Computed values

[r2SCAN] Cu1 La6 Rh3 (space group P2_1/m): volume = 29.4 Å³ per atom
[r2SCAN] Ni3Pt4Cu (space group Pmma): volume = 13.2 Å³ per atom